First-principles data

Calculations on In1 N4 Sc2 Y1 (P2/m, no. 10) with r2SCAN+rVV10 yield a formation enthalpy of -1.63 eV per atom.